Simulation summary

According to PBEsol, the (110) face of Ti3Ni2 (P4/mmm, #123) (6.3 Å film) has a calculated E_gap of 0.00 eV.

At the SevenNet-l3i5 (machine-learned potential) level, a Cd(Hg) center in ordered Hg0.25Zn0.75S (P-43m, #215) (1 in 4) shows a substitution energy E_sub of -1.07 eV.